Calculated properties

| Crystal | Space group | System | Method | Result |
|---|---|---|---|---|
| orthorhombic SiSSe | No. 24 | on the lattice of GeSSe | PBE | ⟨dNN⟩ 2.224 angstrom; Si-site bond length averaged over the 4 nearest neighbours 2.249 angstrom |
| 1T-TaSe₂ | - | on the lattice of HfSe2 | PBE+D3(BJ) | ⟨dNN⟩ 2.649 angstrom; Ta-site bond length averaged over the 6 nearest neighbours 2.649 angstrom |
| GaSe | - | sheet | PBE | ⟨dNN⟩ 2.480 angstrom; thickness t measured between outermost atomic centres 5.313 angstrom; lattice constant a 3.822 angstrom; unit-cell edge length b 22.53 angstrom; Se-site bond length averaged over the 3 nearest neighbours 2.508 angstrom |
| tetragonal lead hafnium titanium oxide (Pb₂HfTiO₆) | No. 99 | +2% biaxial strain in the (001) plane, other dimensions held | PBEsol | ⟨dNN⟩ 2.056 angstrom; shortest Ti–neighbor distance in the first coordination shell 1.749 angstrom; longest Ti–neighbour distance in the first coordination sphere 2.001 angstrom |
| NaY2Zn8In | Pmm2 | +1.6% uniaxial strain along [001], other dimensions held | PBE | ⟨dNN⟩ 2.757 angstrom; shortest Zn–neighbor distance in the first coordination shell 2.590 angstrom; longest Zn–neighbour distance in the first coordination sphere 3.279 angstrom |
| Bi₂ScSbSe₂Te₄ | - | 2D sheet, +1.5% biaxial strain in its plane | PBE | ⟨dNN⟩ 2.922 angstrom; thickness t measured between outermost atomic centres 7.146 angstrom; shortest Sb–neighbor distance in the first coordination shell 2.915 angstrom; longest Sb–neighbour distance in the first coordination sphere 3.312 angstrom |
| trigonal indium gallium aluminum antimonide (In₂GaAlSb₄) | No. 156 | -3.6% biaxial strain in the (11-20) plane, other dimensions held | PBE | ⟨dNN⟩ 2.686 angstrom; shortest Al–neighbor distance in the first coordination shell 2.634 angstrom; longest Al–neighbour distance in the first coordination sphere 2.692 angstrom |
| tetragonal barium strontium zirconium oxide (BaSrZr₂O₆) | No. 123 | +1.5% biaxial strain in the (001) plane, other dimensions held | PBE | ⟨dNN⟩ 2.286 angstrom; shortest Sr–neighbor distance in the first coordination shell 2.957 angstrom; longest Sr–neighbour distance in the first coordination sphere 3.018 angstrom |